First-principles data

gaseous Zr(OMe)3, name: trimethoxozirconium by binary-encounter-Bethe (BEB) theory on Hartree-Fock orbitals with an ωB97M-V threshold (remark: not checked against measurements; Hartree-Fock's electronic state may differ from DFT's) → total electron impact ionisation cross-section at 8 eV 0.466 Å², total electron impact ionisation cross-section at 10 eV 0.894 Å², total electron impact ionisation cross-section at 12 eV 1.30 Å², total electron impact ionisation cross-section at 15 eV 2.89 Å², total electron impact ionisation cross-section at 20 eV 6.14 Å², total electron impact ionisation cross-section at 30 eV 11.4 Å²
gaseous GaMe2(NEtMe), name: (ethylmethylamido)dimethylgallium by binary-encounter-Bethe (BEB) theory on Hartree-Fock orbitals with an ωB97M-V threshold (remark: not checked against measurements) → total electron impact ionisation cross-section at 8 eV 0.0359 Å², total electron impact ionisation cross-section at 10 eV 0.441 Å², total electron impact ionisation cross-section at 12 eV 1.03 Å², total electron impact ionisation cross-section at 15 eV 2.50 Å², total electron impact ionisation cross-section at 20 eV 6.81 Å², total electron impact ionisation cross-section at 30 eV 13.0 Å²
gaseous InMe(nBu), name: butyl(methyl)indium by binary-encounter-Bethe (BEB) theory on Hartree-Fock orbitals with an ωB97M-V threshold (remark: not checked against measurements) → total electron impact ionisation cross-section at 8 eV 0.339 Å², total electron impact ionisation cross-section at 10 eV 0.910 Å², total electron impact ionisation cross-section at 12 eV 1.60 Å², total electron impact ionisation cross-section at 15 eV 3.29 Å², total electron impact ionisation cross-section at 20 eV 7.21 Å², total electron impact ionisation cross-section at 30 eV 12.7 Å²
gaseous Ga(SiH3)2, name: bis(silyl)gallium by binary-encounter-Bethe (BEB) theory on Hartree-Fock orbitals with an ωB97M-V threshold (remark: not checked against measurements) → total electron impact ionisation cross-section at 8 eV 0.211 Å², total electron impact ionisation cross-section at 10 eV 0.758 Å², total electron impact ionisation cross-section at 12 eV 1.53 Å², total electron impact ionisation cross-section at 15 eV 3.29 Å², total electron impact ionisation cross-section at 20 eV 6.43 Å², total electron impact ionisation cross-section at 30 eV 10.3 Å²
gaseous Mo(NH3), name: amminemolybdenum by binary-encounter-Bethe (BEB) theory on Hartree-Fock orbitals with an ωB97M-V threshold (remark: not checked against measurements; Hartree-Fock's electronic state may differ from DFT's; a ground state's spin is unsure) → total electron impact ionisation cross-section at 8 eV 1.28 Å², total electron impact ionisation cross-section at 10 eV 2.57 Å², total electron impact ionisation cross-section at 12 eV 3.81 Å², total electron impact ionisation cross-section at 15 eV 5.27 Å², total electron impact ionisation cross-section at 20 eV 7.06 Å², total electron impact ionisation cross-section at 30 eV 9.16 Å²
gaseous RuCpMe, name: (cyclopentadienyl)(methyl)ruthenium by binary-encounter-Bethe (BEB) theory on Hartree-Fock orbitals with an ωB97M-V threshold (remark: not checked against measurements; Hartree-Fock's electronic state may differ from DFT's) → total electron impact ionisation cross-section at 8 eV 0.207 Å², total electron impact ionisation cross-section at 10 eV 0.776 Å², total electron impact ionisation cross-section at 12 eV 2.02 Å², total electron impact ionisation cross-section at 15 eV 4.17 Å², total electron impact ionisation cross-section at 20 eV 8.33 Å², total electron impact ionisation cross-section at 30 eV 14.2 Å²
gaseous Hf(OtBu)3, name: tris(tert-butoxo)hafnium by binary-encounter-Bethe (BEB) theory on Hartree-Fock orbitals with an ωB97M-V threshold (remark: not checked against measurements; Hartree-Fock's electronic state may differ from DFT's) → total electron impact ionisation cross-section at 8 eV 0.618 Å², total electron impact ionisation cross-section at 10 eV 1.12 Å², total electron impact ionisation cross-section at 12 eV 1.71 Å², total electron impact ionisation cross-section at 15 eV 4.35 Å², total electron impact ionisation cross-section at 20 eV 12.6 Å², total electron impact ionisation cross-section at 30 eV 25.4 Å²
gaseous SiMe2(OEt), name: ethoxodimethylsilicon by binary-encounter-Bethe (BEB) theory on Hartree-Fock orbitals with an ωB97M-V threshold (remark: not checked against measurements) → total electron impact ionisation cross-section at 8 eV 0.193 Å², total electron impact ionisation cross-section at 10 eV 0.570 Å², total electron impact ionisation cross-section at 12 eV 0.918 Å², total electron impact ionisation cross-section at 15 eV 2.00 Å², total electron impact ionisation cross-section at 20 eV 5.43 Å², total electron impact ionisation cross-section at 30 eV 10.6 Å²
gaseous Ni(NMe2), name: (dimethylamido)nickel by binary-encounter-Bethe (BEB) theory on Hartree-Fock orbitals with an ωB97M-V threshold (remark: not checked against measurements; its ionization threshold is unsure; Hartree-Fock's electronic state may differ from DFT's) → total electron impact ionisation cross-section at 8 eV 0.318 Å², total electron impact ionisation cross-section at 10 eV 0.962 Å², total electron impact ionisation cross-section at 12 eV 1.65 Å², total electron impact ionisation cross-section at 15 eV 2.74 Å², total electron impact ionisation cross-section at 20 eV 4.87 Å², total electron impact ionisation cross-section at 30 eV 7.98 Å²
gaseous Mo(EtCp)(CO)2(NO), name: dicarbonyl(ethylcyclopentadienyl)(nitrosyl)molybdenum by binary-encounter-Bethe (BEB) theory on Hartree-Fock orbitals with an ωB97M-V threshold (remark: not checked against measurements; its ionization threshold is unsure; Hartree-Fock's electronic state may differ from DFT's) → total electron impact ionisation cross-section at 8 eV 0.140 Å², total electron impact ionisation cross-section at 10 eV 1.10 Å², total electron impact ionisation cross-section at 12 eV 2.54 Å², total electron impact ionisation cross-section at 15 eV 4.68 Å², total electron impact ionisation cross-section at 20 eV 9.53 Å², total electron impact ionisation cross-section at 30 eV 18.1 Å²
gaseous IrCp(PH3), name: (cyclopentadienyl)(phosphine)iridium by binary-encounter-Bethe (BEB) theory on Hartree-Fock orbitals with an ωB97M-V threshold (remark: not checked against measurements; Hartree-Fock's electronic state may differ from DFT's) → total electron impact ionisation cross-section at 8 eV 0.444 Å², total electron impact ionisation cross-section at 10 eV 1.34 Å², total electron impact ionisation cross-section at 12 eV 2.81 Å², total electron impact ionisation cross-section at 15 eV 5.15 Å², total electron impact ionisation cross-section at 20 eV 9.85 Å², total electron impact ionisation cross-section at 30 eV 16.4 Å²
gaseous Ga(Me-amd), name: (N,N'-dimethylacetamidinato)gallium by binary-encounter-Bethe (BEB) theory on Hartree-Fock orbitals with an ωB97M-V threshold (remark: not checked against measurements) → total electron impact ionisation cross-section at 8 eV 0.0926 Å², total electron impact ionisation cross-section at 10 eV 0.866 Å², total electron impact ionisation cross-section at 12 eV 1.68 Å², total electron impact ionisation cross-section at 15 eV 3.20 Å², total electron impact ionisation cross-section at 20 eV 6.60 Å², total electron impact ionisation cross-section at 30 eV 11.8 Å²